DFT results

crystal	case	method	remark	bond strength (BDE, 0 K) [eV]
GeH2(GeH3) → GeH2 + GeH3 (gas phase)	-	r²SCAN-D4//ωB97X-D3(BJ)	not checked against measurements	2.07
gas-phase dissociation SbH2(tBu) → SbH2 + tBu	-	ωB97M-V//ωB97X-D3(BJ)	not checked against measurements	2.04
gas-phase dissociation AcOtBu → CH3C(O)OC(CH3)2 + CH3	parent molecule: tert-butyl acetate	ωB97M-V//ωB97X-D3(BJ)	not checked against measurements	3.75
gas-phase dissociation ZrF4(NMe3) → ZrF3(NMe3) + F	-	PBE0-D3(BJ)//ωB97X-D3(BJ)	not checked against measurements	6.61
gas-phase dissociation MePO3H2 → CH2P(O)(OH)2 + H	parent molecule: methylphosphonic acid	ωB97M-V//ωB97X-D3(BJ)	not checked against measurements	4.42
gas-phase dissociation HfF(NMe2) → Hf(NMe2) + F	-	B2GP-PLYP-D3(BJ)//ωB97X-D3(BJ)	not checked against measurements	6.86
the gas-phase dissociation GaH3(thf) → GaH2(thf) + H	thf: tetrahydrofuran	r²SCAN-D4//ωB97X-D3(BJ)	not checked against measurements	3.43
gas-phase dissociation GaF3(PMe3) → GaF2(PMe3) + F	-	B2GP-PLYP-D3(BJ)//ωB97X-D3(BJ)	not checked against measurements	5.69
CHF2CHF → CHF2 + CHF (gas phase)	parent molecule: 1,2,2-trifluoroethyl radical	PBE0-D3(BJ)//ωB97X-D3(BJ)	not checked against measurements	3.96
FeH(CO) → FeH + CO (gas phase)	-	PBE0-D3(BJ)//ωB97X-D3(BJ)	not checked against measurements	1.60
gas-phase dissociation Hf(NMe2)2(OEt) → Hf(NMe2)(OEt) + NMe2	-	B2GP-PLYP-D3(BJ)//ωB97X-D3(BJ)	not checked against measurements	3.75
the gas-phase dissociation NI3 → NI2 + I	-	r²SCAN-D4//ωB97X-D3(BJ)	not checked against measurements	0.73
the gas-phase dissociation AlH → Al + H	-	ωB97M-V//ωB97X-D3(BJ)	not checked against measurements	3.12
gas-phase dissociation GaBr3(NHMe2) → GaBr2(NHMe2) + Br	-	ωB97M-V//ωB97X-D3(BJ)	not checked against measurements	3.81
gas-phase dissociation SbPhCl2 → SbCl2 + Ph	-	B2GP-PLYP-D3(BJ)//ωB97X-D3(BJ)	not checked against measurements	3.01
the gas-phase dissociation Zr(NMe2)4 → Zr(NMe2)3 + NMe2	-	ωB97M-V//ωB97X-D3(BJ)	not checked against measurements	3.79
TaF4 + Cl channel of gas-phase TaF4Cl dissociation	-	CCSD(T)//ωB97X-D3(BJ)	not checked against measurements	4.25
gas-phase dissociation Al(iPr)Cl2 → Al(iPr)Cl + Cl	-	CCSD(T)//ωB97X-D3(BJ)	not checked against measurements	5.08
the gas-phase dissociation AcOEt → CH3C(O)OCH2 + CH3	parent molecule: ethyl acetate	ωB97M-V//ωB97X-D3(BJ)	not checked against measurements; a structure keeps a stray imaginary mode	3.79
gas-phase dissociation Ru(NMe2) → Ru + NMe2	-	B2GP-PLYP-D3(BJ)//ωB97X-D3(BJ)	not checked against measurements; an atom's spin-orbit lowering may be too small	2.30
the gas-phase dissociation ZnMe2(NH3) → ZnMe2 + NH3	-	CCSD(T)//ωB97X-D3(BJ)	not checked against measurements	0.29
reaction Co(C2H4)(g) → Co(g) + C2H4(g)	-	r²SCAN-D4//ωB97X-D3(BJ)	not checked against measurements; the double hybrid and the other functionals disagree; a ground state's spin is unsure	1.11
ZrHCl + Cl channel of gas-phase ZrHCl2 dissociation	-	CCSD(T)//ωB97X-D3(BJ)	not checked against measurements	5.39
reaction InS(g) → In(g) + S(g)	-	r²SCAN-D4//ωB97X-D3(BJ)	not checked against measurements	3.22
reaction SiI(g) → Si(g) + I(g)	-	B2GP-PLYP-D3(BJ)//ωB97X-D3(BJ)	not checked against measurements	3.02
reaction AgO(g) → Ag(g) + O(g)	-	ωB97M-V//ωB97X-D3(BJ)	not checked against measurements	2.10
SeH + H channel of gas-phase H2Se dissociation	-	B2GP-PLYP-D3(BJ)//ωB97X-D3(BJ)	not checked against measurements	3.20
Co(SiH3)(CO)4 → Co(SiH3)(CO)3 + CO (gas phase)	-	PBE0-D3(BJ)//ωB97X-D3(BJ)	not checked against measurements	1.60
the gas-phase dissociation BMe2(NMe2) → BMe(NMe2) + CH3	-	ωB97M-V//ωB97X-D3(BJ)	not checked against measurements	4.41
gas-phase dissociation ZnMe(CH2Ph) → ZnMe + CH2Ph	-	B2GP-PLYP-D3(BJ)//ωB97X-D3(BJ)	not checked against measurements; spin-contaminated	2.74
the gas-phase dissociation CF2I → CFI + F	-	ωB97M-V//ωB97X-D3(BJ)	not checked against measurements	4.15
gas-phase dissociation MgH(OEt) → Mg(OEt) + H	-	r²SCAN-D4//ωB97X-D3(BJ)	not checked against measurements	2.82